* Sr<sub>8</sub>Ag in I4/mmm, no. 139: TASK density of states within about 0.2 eV of the Fermi level 1.006 states/eV per atom
* Sr<sub>4</sub>In<sub>2</sub>N in I4<sub>1</sub>/amd, no. 141, B atom occupying a N lattice site (B<sub>N</sub>), 1 out of 4: HSE06 (remark: doubtful: a missing or small moment may come from starting with too little spin, or none) density of states within about 0.4 eV of the Fermi level 0.521 states/eV per atom